Simulation summary

Compound  Space group  Functional  Remark  Enthalpy of mixing ΔH_mix from the Immm end members Ca6Zn5Sn and Li6Zn5Sn [meV/atom]
orthorhombic Li-Ca-Zn-Sn compound Li3Ca3Zn5Sn  Imm2, orthorhombic  AM05  doubtful: the cell and its end members may not have kept one structure  64.70